Within GLLB-SC, a 2D form of ordered Hf₀.₅Zr₀.₅S₂ (+2.4% uniaxial strain along the shortest lattice vector) is found to have a CBM effective mass of 0.45 m_0.
CaZnW₂O₈ (P2) was studied in GGA-PBE, where its E_form equals -2.32 eV/atom.
Within WC, perovskite lanthanum scandium oxide (remark: doubtful: it includes the strain energy of another functional's geometry) is found to have an E_form of -3.70 eV/atom.
Within HSE06@PBE, Ta2O5 (Cmmm) is found to have a calculated band gap of 3.97 eV. In experiments on Ta2O5 (phase not stated), the band gap is 4.0 eV (approximate).
Within r²SCAN, ordered Si₀.₅Ge₀.₅ (Cm) (ε_biax = +1.6% in the (001) plane) is found to have a calculated direct band gap of 0.754 eV.
lanthanum monoantimonide (Fm3̄m) (constrained to the YSb lattice) was studied in DFT-LDA, where its electronic density of states near the Fermi level (within about 0.2 eV) equals 0.190 states/eV per atom and its Fermi velocity averaged over the Fermi surface equals 4.753 10⁵ m/s.
Cd₃In₂SnO₈ (Cm) was studied in HSE06@PBE, where its calculated direct band gap equals 1.664 eV.
NbWMo₂Te₈ (P6̄m2) was studied in rVV10, where its mean atomic volume equals 26.9 Å³ per atom.
Within GGA-PBE, Hg2AuBi (F-43m) (remark: doubtful: the k-mesh, or the interpolation on it, may be too coarse) is found to have an electronic density of states near the Fermi level (within about 0.2 eV) of 0.547 states/eV per atom and a Fermi velocity averaged over the Fermi surface of 7.703 10⁵ m/s.
A 2D form of tungsten disulphide (in-plane uniaxial ε = +1.5%, ⊥ shortest lattice translation) was studied in GGA-PBE, where its lattice parameter a equals 3.192 Å, its b-axis length equals 5.809 Å, its average nearest-neighbour interatomic distance equals 2.427 Å, its vertical distance between the top and bottom atoms equals 3.482 Å, its shortest bond length from W to its first coordination sphere equals 2.402 Å and its distance from tungsten to the furthest atom in its first coordination sphere equals 2.794 Å.
Within DFT-LDA, AlB₅N₆ (Cm) (ε_biax = -2.4% in the (100) plane) is found to have a distance from nitrogen to the furthest atom in its first coordination sphere of 1.802 Å and an ε_zz (z normal to the (100) plane) of 0.981 %.
WZrO₄ (P4/mmm) was studied in DFT-LDA, where its calculated band gap equals 0.00 eV.